Computed values

Within PBEsol, Ge5S3Te2 (space group C2/m) is found to have an enthalpy of formation of -0.2 eV per atom.
Within OFR2, Al8Cu3Ir (space group P422) is found to have an enthalpy of formation of -0.3 eV per atom.
CoPt2Ni2 (space group I4mm) was studied in mBEEF (remark: doubtful: it includes the strain energy of another functional's geometry), where its enthalpy of formation equals -0.1 eV per atom.
Within LDA, Ba3Sc2WO9 (space group P-3m1) (remark: doubtful: it includes the strain energy of another functional's geometry) is found to have an enthalpy of formation of -3.5 eV per atom.
Within rVV10, ZnWSe4 (space group C2/c) is found to have an enthalpy of formation of -0.2 eV per atom.
LaNbS4 (space group I4_1/a) was studied in PET-OMAD-S (machine-learned potential), where its enthalpy of formation equals -1.2 eV per atom.
Within rev-vdW-DF2, HfPd5 (space group Cmmm) is found to have an enthalpy of formation of -0.6 eV per atom.
TaW3CN3 (space group Pmm2) was studied in r2SCAN-L, where its enthalpy of formation equals -0.5 eV per atom.
Within LDA, MgMnP (space group P4/nmm) (remark: doubtful: it includes the strain energy of another functional's geometry) is found to have an enthalpy of formation of -0.4 eV per atom.
CdHe2TiF6 (space group Fm-3m) was studied in PBEsol, where its enthalpy of formation equals -2.4 eV per atom.
Within r²SCAN, VFe2ZnN (space group P4/mmm) (remark: not the ground state) is found to have an enthalpy of formation of -0.3 eV per atom.
YC2 (space group P6/mmm) was studied in HSE06, where its enthalpy of formation equals 0.8 eV per atom. In experiments on YC2 (tetragonal, I4/mmm), the formation enthalpy is -113 kJ/mol (298 K).
Within LDA, CuPdNi2Ge2 (space group P4mm) is found to have an enthalpy of formation of -0.3 eV per atom.
Within HSE06, Ti2VC3 (space group Immm) is found to have an enthalpy of formation of -0.9 eV per atom.
Within LDA, HfAgCuIn (space group F-43m) is found to have an enthalpy of formation of -0.1 eV per atom.
YCu5Te (space group P4/mmm) was studied in LDA, where its enthalpy of formation equals 0.1 eV per atom.
Within HSE06, In4AlP5 (space group R3m) is found to have an enthalpy of formation of -0.4 eV per atom.
SrIn2O4 (space group P2_1) was studied in MACE-MPA-0 (machine-learned potential), where its enthalpy of formation equals -2.0 eV per atom.
Within HSE06, ScIn2AlN4 (space group P2/m) (remark: doubtful: it includes the strain energy of another functional's geometry) is found to have an enthalpy of formation of -0.6 eV per atom.
Mo2CuAl (space group P4/mmm) was studied in HSE06, where its enthalpy of formation equals 0.0 eV per atom.
Within r²SCAN, Rh4NiIrAl6 (space group I4/mmm) is found to have an enthalpy of formation of -1.0 eV per atom.
Hf2SnPtSe8 (space group P3m1) was studied in LDA (remark: doubtful: it includes the strain energy of another functional's geometry), where its enthalpy of formation equals -0.9 eV per atom.
Within PET-MAD-S 1.6 (machine-learned potential), Pt6Cd3Ag (space group Pm) is found to have an enthalpy of formation of -0.2 eV per atom.
Within optB88-vdW, Ru4Al7In5 (space group Cm) (remark: doubtful: it includes the strain energy of another functional's geometry) is found to have an enthalpy of formation of -0.3 eV per atom.
BaMgAg2In2 (space group P-3m1) was studied in HSE06, where its enthalpy of formation equals -0.3 eV per atom.
Within r2SCAN+SOC, K4H3F (space group I4/mmm) is found to have an enthalpy of formation of -0.9 eV per atom.
Ba2SrCaCd (space group P4/mmm) was studied in r²SCAN, where its enthalpy of formation equals 0.0 eV per atom.
Within PET-MAD-S 1.6 (machine-learned potential), CdZn3S3Te (space group P3m1) is found to have an enthalpy of formation of -0.8 eV per atom.
Within PET-OMAD-S (machine-learned potential), NbV2SiC4 (space group P3m1) is found to have an enthalpy of formation of 0.1 eV per atom.
CsScO2 (space group P4/nmm) was studied in LDA, where its enthalpy of formation equals -3.0 eV per atom.
Within rev-vdW-DF2, Ti2SSe3 (space group P-1) (remark: doubtful: it includes the strain energy of another functional's geometry) is found to have an enthalpy of formation of -1.2 eV per atom.
Within r²SCAN, Zr2Ti3MoC6 (space group P4/mmm) is found to have an enthalpy of formation of -0.8 eV per atom.